DFT results

thermal ALD of Al3Ti on Al-terminated Al3Ti(110) from TiCpCl3, then Al(N(CH3)2)3, then H2, doses: 10 Pa for 2 s then 100 Pa for 10 s then 100 Pa for 10 s, with 5 s purges | a mean-field microkinetic model on r2SCAN+rVV10//rev-vdW-DF2 (worse than guessing on published processes) (remark: this model missed its lab check; the model has no sink for the precursor's carbon, so any that stays limits growth; no growth of Al3Ti, with solid TiC favoured; that may be false, as this functional puts deposition too far uphill; not yet steady) | net Al loading per cycle at T = 100 °C 0.00 atoms/nm² | net Ti loading per cycle at T = 100 °C 0.00 atoms/nm²
NiAl-on-NiAl(110) thermal ALD (Al/Ni-terminated starting surface, Ni(CH₂CHCH₂)₂ pulse, then AlI₃ pulse, then H₂ pulse), doses: 10 Pa for 2 s then 100 Pa for 10 s then 100 Pa for 10 s, with 5 s purges | a mean-field microkinetic model on optB88-vdW//rev-vdW-DF2 (worse than guessing on published processes) (remark: this model missed its lab check; growth from the precursor alone may be false; the model has no sink for the precursor's carbon, so any that stays limits growth; no growth of NiAl, with solid C favoured; that may be false, as this functional puts deposition too far uphill) | net Al loading per cycle at T = 100 °C 0.00 atoms/nm² | net Ni loading per cycle at T = 100 °C 0.00 atoms/nm²
thermal ALD of CuAl2 on Al-terminated θ-CuAl2(001) from [Cu(iPr-amd)]2, then AlH3(N(CH3)3), doses: 10 Pa for 2 s then 100 Pa for 10 s, with 5 s purges, iPr-amd: N,N'-diisopropylacetamidinate | a mean-field microkinetic model on rev-vdW-DF2 (worse than guessing on published processes) (remark: this model missed its lab check; the precursor already loosens a ligand as it lands; the model has no sink for the precursor's carbon, so any that stays limits growth; saturation is unsure, as dense layers rebuild the surface; no growth of CuAl2, with solid AlN favoured; that may be false, as this functional puts deposition too far uphill; the co-reactant alone keeps depositing its own metal; not yet steady; a gap in growth may be false, as a full layer can jam in the model) | net Al loading per cycle at T = 300 °C 0.00 atoms/nm² | net Cu loading per cycle at T = 300 °C 0.0078 atoms/nm² | net Al loading per cycle at T = 400 °C 0.00 atoms/nm² | net Cu loading per cycle at T = 400 °C 0.063 atoms/nm²
thermal ALD of Al3Ta on Al-terminated Al3Ta(110) from TaF5, then Al(C2H5)3, doses: 10 Pa for 2 s then 100 Pa for 10 s, with 5 s purges | a mean-field microkinetic model on rev-vdW-DF2 (worse than guessing on published processes) (remark: this model missed its lab check; whether it grows is reversed if a metal atom can join or leave the film with one halogen; self-limited growth, off the film's composition) | net Al loading per cycle at T = 100 °C 0.00 atoms/nm² | net Ta loading per cycle at T = 100 °C 2.9 atoms/nm²